Calculated properties

* gas-phase dissociation MoCpCl(CO) → MoCl(CO) + Cp: CCSD(T)//ωB97X-D3(BJ) (remark: not checked against measurements; some of this molecule's thresholds have a large triples correction) bond cleavage energy at 0 K 3.97 eV
* the aqueous cleavage of the Si-O bond of SiF3-OGe(OH)3 (a cluster model of SiGe's oxide) by water (helped by H3PO4), 3 further explicit waters, etchant at 1 mol/L, associative path: PBE0-D3(BJ)/SMD//B3LYP-D4 (remark: this method missed its lab check) free energy of the pre-reaction complex with respect to the isolated reactants at 25 °C 15.3 kJ mol⁻¹
* CuCl(110), reaction Cu(PEt3)* + PEt3(g) → Cu(PEt3)2* at a top Cu atom (originally bonded to 3 Cl), 1.60 nm² supercell: RPBE//r2SCAN+rVV10 (remark: not checked against measurements; the whole slab distorted, so it may not be the real surface) energy change on ligand uptake -0.15 eV
* AlN(0001), with three F for every four top Al atoms, F atom (bonded to W; F-W 1.80 Å; one of 3 alike) of intact adsorbed WF6, coverage 1.00 per nm²: HSE06 ΔSCF on r2SCAN+rVV10 geometries (remark: its lab check passed, but had no case like this; the slab has an unscreened polarization field; the slab's own field lowers the top's lines by roughly 0.55 eV against the substrate's; a bond of the surface opens; less sure, as electrons probably drifted into a level that the hole pulls down) EB(F 1s) (adsorbate-free surface E_vac = 0, calibrated to one experimental line) 693.36 eV
* amorphous TiO2 network, reaction Ti-O + HBr → Ti-Br + H-O of one molecule with one Ti-O bond, one representative site, d(Ti–O) = 1.77 Å, ∠Ti–O–Ti = 155°, attacked Ti bound to 6 O, leaving O to 2 Ti: r2SCAN+rVV10 (remark: a learned potential made the glass; other bonds change too; the molecule splits at another bond first; the attacked bond doesn't fully break) ZPE correction to the reaction energy (from the gas-phase molecule and pristine glass) 0.19 eV
* isolated Ir adatom on F-passivated Si(111) with one F per top-layer Si atom: transition-state theory on PBEsol with r2SCAN+rVV10's prefactor (remark: the same calculation in r2SCAN+rVV10 missed its lab check on barriers; it lies within the top layers, so is no ordinary adatom; the saddle lies beneath the surface; an idealized termination) site-to-site jump frequency per path along the easiest direction at 25 °C 6.8e+06 s⁻¹, site-to-site jump frequency per path along the easiest direction at 100 °C 8.9e+07 s⁻¹, site-to-site jump frequency per path along the easiest direction at 250 °C 1.7e+09 s⁻¹, site-to-site jump frequency per path along the easiest direction at 400 °C 8.4e+09 s⁻¹
* reaction Al(CH3)* → Al* + CH3* on Al/Rh-terminated RhAl(110) precovered with 5.9 Al(CH3) per nm², supercell area of 1.01 nm²: harmonic transition-state theory on RPBE//rev-vdW-DF2 (remark: the layer rearranges into a higher form than its reference, and a lower one may exist; the barrier may be too high, as the path starts above the reactants' lowest state; the saddle has no imaginary mode on a rigid slab) log10 of the reverse reaction rate per site in s⁻¹ at unit coverages and 300 °C 10.9
* nitrogen dangling bond with three Ga neighbours plus an added H atom, near the interface of a HfO2 on GaN(0001) stack, distance from interface 2 1.3 Å, within GaN, (000-1) N-face in contact with HfO2: hybrid DFT (HSE06) (remark: one site in one model; shallow levels aren't counted; a lower structure may be missing) q (E_VBM ≤ EF ≤ E_CBM, GaN) 0.00 e
* indium gallium oxide (amorphous, 1 In per 2 Ga), In atom (bonded to 6 O; 3.75 Å from the defect) at interstitial H (charge +1; as a hydroxyl; nearest metals Ga at 2.5 Å, Ga at 2.7 Å, Ga at 2.7 Å, In at 2.7 Å and Ga at 3.3 Å): HSE06 on r2SCAN geometries (remark: such values missed their lab check, which had only other elements; a learned potential made the glass; the sign means little, as η is near 1) QCC C_Q for In-115 -314 MHz
* single Ta adatom at a close-packed step of Nb(110): DFT (PBEsol) shortest distance to an Nb atom at the bottom of the step 2.53 Å, Bader charge at the step's foot -0.22 e, Hirshfeld spin moment, absolute value, at the step's foot 0.00 μB
* α-Al2O3 (space group R-3c), Cr on Al's site, charge -2, spin 5/2, about C3 symmetry, nucleus: O with 3 Al at 1.78 to 1.87 Å, 2.5 Å from the atom with the most spin, mean of 3 alike: DD-PBE0 on HSE06 geometries isotropic ¹⁷O hyperfine constant A_iso -8.77 MHz, ¹⁷O anisotropic HFCC A_aniso (A∥ = A_iso + 2A_aniso) -1.12 MHz, CQ(¹⁷O) 3.13 MHz, local spin population from Voronoi analysis 0.046 electrons
* ferroelectric orthorhombic hafnium dioxide, titanium-for-hafnium substitution (TiHf), charge -1, spin 1/2, about C1 symmetry, nucleus: O with 2 Hf at 2.02 to 2.10 Å and 1 Ti at 2.10 Å, 2.1 Å from the atom with the most spin: hybrid DFT (HSE06) (remark: the electron may be partly the host's own) ¹⁷O HFC principal value Aii (lowest in magnitude) 0.23 MHz, ¹⁷O A-tensor eigenvalue of intermediate magnitude 4.08 MHz, principal component of A(¹⁷O) with the largest absolute value 4.85 MHz, core contribution to the ¹⁷O Fermi contact term -0.37 MHz
* amorphous In-Ga-Zn-O (In:Ga:Zn = 4:1:1), In atom (bonded to 6 O; 3.54 Å from the defect) at interstitial H (charge -1; as a hydroxyl; nearest metals Zn at 2.5 Å, In at 2.5 Å, In at 2.7 Å, In at 2.8 Å and In at 3.0 Å): LAK on r2SCAN geometries (remark: such values missed their lab check, which had only other elements; a learned potential made the glass; metals trap two of the electrons, and in HSE06 such forms are almost never as stable as charge +1; includes a lasting rearrangement of the glass) QCC C_Q for In-115 69 MHz
* α-AlF3(01-12) with one extra AlF3 formula unit, reaction Al(CF3COO)2* + F* + CF3COOH(g) → Al(CF3COO)3* + HF(g) at the added Al atom (originally bonded to 5 F), 1.92 nm² supercell: RPBE//r2SCAN+rVV10 (remark: not checked against measurements; a state may be metastable) energy change on ligand uptake 0.86 eV
* CN adsorbates on θ-CuAl2(101) with Al/Cu termination, supercell area of 1.41 nm²: r2SCAN+rVV10//rev-vdW-DF2 (remark: not checked against measurements) Ē_f per adsorbate (θ = 0.7 nm⁻², zero of energy: CH4(g), NH3(g), H2(g)) 2.56 eV
* clean InN(0001) with a 2×2 In-adatom reconstruction, reaction B(C2H5)3(g) → B(C2H5)2* + C2H5* (dissociative adsorption; B(C2H5)2 goes to the In adatom and C2H5 to the In rest atom) at an adatom and the nearest rest atom (bare In and bare In), 1.30 nm² supercell: r2SCAN+rVV10 (remark: not checked against measurements) ΔE_rxn from the separated reactants to the product 0.06 eV